Calculated properties

Task: estimate the ωB97M-V/C-PCM//B3LYP-D4 result for the aqueous oxidation of the Ge-H bond of GeH3-H by peracetic acid with HF (3 extra waters included explicitly, relative to the preassociated etchant at 1 M, single-step oxidation path) (remark: this method missed its lab check).
Answer: G_rel of the reactant complex (RC) at 25 °C, with the infinitely separated reactants set to zero 28.1 kJ/mol and product-complex free energy at 25 °C, referenced to the free reactants -353.2 kJ/mol

Q: What does ωB97M-V/C-PCM//B3LYP-D4 give for the aqueous cleavage of the Si-B bond of SiH2(OH)-BH3⁻ (a cluster model of boron-doped silicon) by HF2⁻ with NH4⁺ (3 additional explicit water molecules, 1 M preassociated etchant, direct pathway without adduct formation) (remark: this method missed its lab check)?
A: The G_rel of the reactant complex (RC) at 25 °C, with the infinitely separated reactants set to zero is 18.4 kJ/mol, the ΔG‡ of the first step (H transfer) measured from the separated reactants at 25 °C is 93.5 kJ/mol, the ΔG(INT) vs. separated reactants (bond intact, 25 °C) is 45.3 kJ/mol and the product-complex free energy at 25 °C, referenced to the free reactants is -99.5 kJ/mol.